Calculated properties

a single Co adatom on Cu(111) with Ge in a quarter of its top layer
functional: r²SCAN+rVV10
remark: the added element's arrangement is assumed
adatom–Cu bond length (shortest) at the most stable site: 2.35 angstrom
vertical distance above the outermost atom of the clean surface, at the minimum-energy site: 1.62 angstrom
Bader partial charge at the energetically preferred site: 0.23 e
Hirshfeld spin moment (absolute value) of the adsorbed atom at its global-minimum adsorption site: 2.04 μB

amorphous In-Zn oxide (In:Zn = 2:1), O atom (neighbours Zn at 1.97 Å (which has 3 O), In at 2.15 Å (6 O), In at 2.15 Å (6 O), In at 2.31 Å (6 O); 2.7 Å from the defect) at interstitial H (charge -1; as H on metal; nearest metals Zn at 1.7 Å, In at 2.1 Å, In at 2.2 Å, In at 3.0 Å and In at 3.0 Å)
functional: HSE06 ΔSCF on r²SCAN geometries
remark: not checked against measurements; a learned potential made the glass; usually not the lowest form at this charge; without the cell's charged background, about 0.2 eV higher per unit of positive charge
ΔEB(O 1s) with respect to the pristine-film O average: -0.13 eV

bixbyite indium(III) oxide (Ia-3), Al dopant on an In site, charge +1, C2 symmetry, atom: the defect's Al, with 6 O as neighbours
functional: r2SCAN
Einstein frequency along the stiffest axis (all other atoms fixed): 380 1/cm
second-highest vibrational wavenumber from the single-atom partial Hessian (all other atoms frozen): 339 1/cm
lowest principal Einstein frequency of the atom with the rest of the lattice held fixed: 328 1/cm

SiH3CH3 on Co/Si-terminated CoSi(100) with 3.2 Me-amd nm⁻² preadsorbed, 1.56 nm² cell, Me-amd: N,N'-dimethylacetamidinate
functional: r²SCAN+rVV10//rev-vdW-DF2
remark: the same calculation in rev-vdW-DF2 missed its lab check on clean surfaces; it may split as it lands; the layer has a lower arrangement that the search missed; the slab's lower magnetic state isn't used
adsorption energy ΔE_ads (exothermic negative): -0.79 eV

gaseous InMe2(OSiH3), name: dimethyl(siloxo)indium
functional: binary-encounter-Bethe (BEB) theory on G0W0 levels//ωB97X-D3(BJ)
remark: not checked against measurements
electron-impact ionization rate constant (Maxwellian EEDF, Te = 2 eV): 3.7e-16 m³/s
electron-impact ionization rate constant (Maxwellian EEDF, Te = 3 eV): 3.2e-15 m³/s
electron-impact ionization rate constant (Maxwellian EEDF, Te = 5 eV): 2.2e-14 m³/s
electron-impact ionization rate constant (Maxwellian EEDF, Te = 10 eV): 1.2e-13 m³/s

ZB indium phosphide, complex of a N dopant on a P site and an interstitial H atom, charge 0, C3v symmetry, local vibrational mode: the 4th highest of 4
functional: r2SCAN
remark: may lie within the host's longitudinal optical band
deuterium isotopic shift Δν in the harmonic approximation (D substituted for the defect H): -5.8 1/cm
harmonic H/D frequency ratio with the defect's H replaced by D: 1.016
Δω_harm (¹⁴N → ¹⁵N at the defect N): -5.8 1/cm

Si-Si + 2Cl complex at a regular bond near the nitrided SiO2/Si(001) interface, 1.2 Å into the Si from interface 1
functional: HSE06
remark: one site in one model; the passivant doesn't stay bonded at the defect
total spin moment in charge state -2: 0.00 μB

bare Ta(110), reaction MoCl4* → MoCl3* + Cl* (further dissociation; following MoCl5 → MoCl4* + Cl*; the grafted Mo is bonded to four Ta of the surface), 1.23 nm² cell
functional: transition-state theory on r²SCAN+rVV10
remark: not checked against measurements; a lower path may exist; the starting surface has a lower form
common logarithm of the reaction rate constant over the barrier (s⁻¹) at T = 100 °C: 11.3
common logarithm of the reaction rate constant over the barrier (s⁻¹) at T = 200 °C: 11.7
common logarithm of the reaction rate constant over the barrier (s⁻¹) at T = 300 °C: 11.9
common logarithm of the reaction rate constant over the barrier (s⁻¹) at T = 400 °C: 12.0

clean (110) surface of tungsten, one impact of a neutral 25 eV Ne atom, incident along the normal, on a line that passes 0.87 Å from W at the top and 0.84 Å from W 2.1 Å below the top, slab at 0 K, depths below the host's highest atom, negative above it
functional: r²SCAN molecular dynamics
remark: one trajectory, not a mean
slab kinetic energy at 0.8 fs: 0.00 eV
slab kinetic energy at 5 fs: 0.00 eV
slab kinetic energy at 9.3 fs: 0.00 eV
slab kinetic energy at 13.5 fs: 0.00 eV
slab kinetic energy at 18.3 fs: 0.31 eV
slab kinetic energy at 20.5 fs: 1.38 eV

a-GaZnO (Ga:Zn = 2:1), H atom (neighbours Zn at 1.69 Å (which has 3 O), Ga at 1.75 Å (4 O); nearest O at 2.48 and 2.64 Å) at an O vacancy holding one H (charge -1; as H on metal; the missing O was bonded to 2 Ga and 2 Zn; nearest metals Ga at 1.8 Å, Zn at 2.1 Å, Zn at 2.1 Å, Ga at 2.4 Å and Ga at 3.3 Å)
functional: r2SCAN
remark: such values missed their lab check, which had only other elements; a learned potential made the glass; metals trap two of the electrons; includes a lasting rearrangement of the glass
²H NMR quadrupolar coupling parameter C_Q: 0.070 MHz
EFG asymmetry parameter η: 0.23

HfZrO4 (HZO) (Pc), complex of a Sc dopant on a Hf site and a W dopant on a Hf site, an ordered alloy, in its lowest form at each charge
functional: DD-r²SCAN
remark: the supercell may bias an open shell's anisotropy; not checked against measurements
lowest principal value of the defect elastic dipole, q = -1, Fermi energy at the valence-band maximum (expansion positive): -4.8 eV
middle eigenvalue of the elastic dipole tensor, charge state -1, EF at the valence band maximum (positive for lattice expansion): -1.0 eV
largest principal elastic dipole component, q = -1, Fermi level referenced to and set at the VBM (positive sign for lattice dilation): -0.1 eV

amorphous phase of In-Ga-Zn-O with 10:1:1 cation stoichiometry, In atom (bonded to 6 O; 3.37 Å from the defect) at an O vacancy holding two H (charge 0; as two H on metals; the missing O was bonded to 3 In and 1 Ga; nearest metals Ga at 1.8 Å, In at 2.3 Å, In at 2.4 Å, In at 2.5 Å and In at 3.6 Å)
functional: LAK on r²SCAN geometries
remark: such values missed their lab check, which had only other elements; a learned potential made the glass; includes a lasting rearrangement of the glass
C_Q(¹¹⁵In): -425 MHz

SiH2I2(ads) → SiHI2(ads) + H(ads) on TaSi2(10-12) (Si termination, I precoverage 6.5 nm⁻²), 1.53 nm² cell
functional: r²SCAN+rVV10//rev-vdW-DF2
remark: the same calculation in rev-vdW-DF2 missed its lab check on clean surfaces' barriers; the surface itself rearranges; an adsorbed state may be short-lived; it may split as it lands; the barrier may be far too high, as the path may not begin at the reactant's lowest pose; the search may have missed a lower arrangement of the layer; a lower path, on which other bonds change too, may exist
ETS − EIS, with the adsorbed reactant as initial state: 2.50 eV

amorphous phase of In-Ga-Zn-O with 2:1:2 cation stoichiometry, Zn atom (bonded to 4 O; 2.83 Å from the defect) at an O vacancy holding one H (charge +1; as H on metal; the missing O was bonded to 2 In and 1 Zn; nearest metals In at 2.1 Å, Zn at 2.5 Å, Zn at 2.6 Å, In at 2.7 Å and Zn at 3.2 Å)
functional: LAK on r²SCAN geometries
remark: such values missed their lab check; a learned potential made the glass
⁶⁷Zn quadrupole coupling C_Q (eQV_zz/h): -23.5 MHz

diffusion of the Ti self-interstitial along the coincidence interface of C54 TiSi2(001) with Si-terminated 3C-SiC(111), matched at 3:7 surface cells, rotated by 10.7°, SiC strained by 1.6% and 1%, with a the shortest axis and c the longest
functional: r2SCAN
remark: this method missed its lab check; an idealized interface
Em along [110]: 2.44 eV
migration energy barrier for the in-plane direction perpendicular to [110]: 2.44 eV

Ru (ruthenium) (P63/mmc), Ag randomly substituted for Ru, 12.0 per 100 lattice sites
functional: PBEsol
RMS atomic displacement from lattice sites: 0.06 angstrom
largest principal lattice strain in any cell vs. the perfect crystal at the same volume (±2 points): 0.6 %

reactant complex of the gas-phase protolysis ScCp2Cl + HCl → ScCpCl2 + CpH, singlet
functional: ωB97M-V//ωB97X-D3(BJ)
remark: not checked against measurements
relative enthalpy at 298 K (vs. separated reactants): -39.1 kJ mol⁻¹

zincblende gallium arsenide, complex of a Be dopant on a Ga site and a Ga-site vacancy, net spin 2 μB at charge -2 and 1 μB at charge -3
functional: HSE06
remark: the pair isn't bound at some charges
ΔQ (-2/-3): 3.12 amu^½ Å
largest single-atom relaxation between charge states -2 and -3: 0.21 angstrom

a-InZnO (In:Zn = 5:1), In atom (bonded to 5 O; to 4 O without the defect; 3.43 Å from the defect) at interstitial H (charge +1; as a hydroxyl; nearest metals In at 2.6 Å, In at 2.7 Å, In at 2.8 Å, In at 2.9 Å and In at 3.0 Å)
functional: LAK on r²SCAN geometries
remark: such values missed their lab check, which had only other elements; a learned potential made the glass
C_Q(¹¹⁵In): 301 MHz

amorphous phase of In-Ga-Zn-O with 1:1:2 cation stoichiometry, O atom (bonded to 1 In, 1 Ga and 1 Zn; 2.96 Å from the defect) at an O vacancy (charge +2; the missing O was bonded to 1 Ga and 2 Zn; nearest metals Zn at 2.4 Å, Zn at 2.5 Å, Ga at 3.0 Å, Zn at 3.1 Å and Ga at 3.3 Å)
functional: HSE06 on r²SCAN geometries
remark: such values missed their lab check; a learned potential made the glass
¹⁷O QCC (C_Q): -4.06 MHz

alpha-germanium, substitutional Mg, at the measured lattice, charge -1, spin 1/2, about Cs symmetry, nucleus: Ge with 4 Ge at 2.44 to 2.46 Å, 6.32 Å from the atom with the most spin, mean of 2 alike
functional: r²SCAN on HSE06 geometries
remark: not fully relaxed; probably depends on the cell's size; sensitive to the k-mesh
N↑ − N↓ in the atom's Voronoi cell: 0.020 electrons

the reaction AlH(CH2CHCH2)* → AlH* + CH2CHCH2* on Al-terminated Ni2Al3(10-11)
functional: optB88-vdW//rev-vdW-DF2
remark: the same calculation in rev-vdW-DF2 missed its lab check; the saddle has no imaginary mode on a rigid slab; the barrier may be too low, as DFT didn't follow the whole path; the barrier may be far too high, as the path may not begin at the reactant's lowest pose
ETS − EIS, with the adsorbed reactant as initial state: 0.68 eV

the reaction Ir(hfac)(CO)2* + O* → Ir(hfac)(CO)* + CO2* on Ir(111) precovered with 5.0 O per nm², 1.61 nm² cell, hfac: hexafluoroacetylacetonate
functional: r²SCAN+rVV10//rev-vdW-DF2
remark: the same calculation in rev-vdW-DF2 missed its lab check on clean surfaces' barriers; the barrier may be far too high, as the path may not begin at the reactant's lowest pose; the barrier may be too low, as DFT didn't follow the whole path; DFT didn't follow the whole path
ETS − EIS, with the reactants adsorbed separately as the initial state: 2.32 eV

aqueous conversion of [Cu(C6H6NO6)(H2O)2]⁻ (octahedral, doublet, ligand bound by 1 amine N and 3 carboxyl O) to [Cu(C6H6NO6)(H2O)2]⁻ (square pyramidal, doublet, ligand bound by 1 amine N and 2 carboxyl O), ligand, in any protonation state: nitrilotriacetate
functional: PBE0-D3(BJ)/SMD//B3LYP-D4 with no outer waters
remark: not checked against measurements
standard Gibbs energy change at 25 °C: 12.5 kJ mol⁻¹